- MnNiRh₂ (P4/mmm): r2SCAN Ni quadrupolar coupling constant CQ (absolute value) 2.41 MHz, max. NQR freq. (Ni) 1.21 MHz, EFG Vzz (Rh) -1.37 ×10²¹ V/m², asymmetry parameter of the electric field gradient at Rh 0.47
- HfCoIr (Imma): r2SCAN Co quadrupolar coupling constant CQ (absolute value) 61.8 MHz, max. NQR freq. (Co) 13.2 MHz
- Na₃Ba₂SrAs₂P (Amm2): r2SCAN+rVV10 Sr quadrupolar coupling constant CQ (absolute value) 37.2 MHz, max. NQR freq. (Sr) 6.19 MHz, EFG Vzz (As) -3.09 ×10²¹ V/m², asymmetry parameter of the electric field gradient at As 0.84, As quadrupolar coupling constant CQ (absolute value) 23.2 MHz, max. NQR freq. (As) 12.9 MHz
- NiScInTe₃ (Cmcm): r2SCAN+rVV10 Sc quadrupolar coupling constant CQ (absolute value) 5.39 MHz, max. NQR freq. (Sc) 1.16 MHz, EFG Vzz (In) -2.54 ×10²¹ V/m², asymmetry parameter of the electric field gradient at In 0.34, In quadrupolar coupling constant CQ (absolute value) 47.5 MHz, max. NQR freq. (In) 7.84 MHz
- SrAuIn (P6̄2m): r2SCAN In quadrupolar coupling constant CQ (absolute value) 37.5 MHz, max. NQR freq. (In) 6.18 MHz
- Mn₂NiPt₈ (C2/m): r2SCAN Ni quadrupolar coupling constant CQ (absolute value) 14.3 MHz, max. NQR freq. (Ni) 7.53 MHz
- BaSrRhP (Amm2): r2SCAN+rVV10 Sr quadrupolar coupling constant CQ (absolute value) 37.7 MHz, max. NQR freq. (Sr) 6.11 MHz, EFG Vzz (Rh) -22.5 ×10²¹ V/m², asymmetry parameter of the electric field gradient at Rh 0.09, EFG Vzz (P) -1.99 ×10²¹ V/m², asymmetry parameter of the electric field gradient at P 0.06
- BiIn₂Te₄ (I4/m): r2SCAN+rVV10 In quadrupolar coupling constant CQ (absolute value) 46.7 MHz, max. NQR freq. (In) 7.79 MHz, EFG Vzz (Te) -18.4 ×10²¹ V/m², asymmetry parameter of the electric field gradient at Te 0.49
- Sr₂MnPt₃Sn₄ (P4̄m2): r2SCAN Mn quadrupolar coupling constant CQ (absolute value) 2.31 MHz, max. NQR freq. (Mn) 0.692 MHz
- Mg2Pd8As (Immm): r2SCAN As quadrupolar coupling constant CQ (absolute value) 81.7 MHz, max. NQR freq. (As) 42.7 MHz
- Zr₃Co₂CuAl₃ (P6̄2m): r2SCAN Co quadrupolar coupling constant CQ (absolute value) 86.1 MHz, max. NQR freq. (Co) 18.5 MHz, EFG Vzz (Cu) 4.09 ×10²¹ V/m², asymmetry parameter of the electric field gradient at Cu 0.00, Cu quadrupolar coupling constant CQ (absolute value) 21.8 MHz, max. NQR freq. (Cu) 10.9 MHz
- Sr2CoMoO6 (Fm-3m): r2SCAN+U Co quadrupolar coupling constant CQ (absolute value) 109 MHz, max. NQR freq. (Co) 23.3 MHz, EFG Vzz (Mo) 0.078 ×10²¹ V/m², asymmetry parameter of the electric field gradient at Mo 0.86, Mo quadrupolar coupling constant CQ (absolute value) 0.042 MHz, max. NQR freq. (Mo) 0.011 MHz